DFT results

[r2SCAN+rVV10] isolated slab with 12 metal-atom layers built from bulk ferroelectric Pca21 HfO2 in the (001) orientation, polar axis c, with 2 H2O taken up on each face and 1 × (H⁺ taken off on the positive face and H⁺ added on the negative face) per 26 Å² cell (remark: not checked against measurements): interlayer relaxation between cation layers 7 and 8 relative to the bulk (numbered from the positive polar surface) = 0.0 %, interlayer relaxation between cation layers 8 and 9 relative to the bulk (numbered from the positive polar surface) = -0.1 %, interlayer relaxation between cation layers 9 and 10 relative to the bulk (numbered from the positive polar surface) = -0.1 %, interlayer relaxation between cation layers 10 and 11 relative to the bulk (numbered from the positive polar surface) = 0.1 %, interlayer relaxation between cation layers 11 and 12 relative to the bulk (numbered from the positive polar surface) = -0.5 %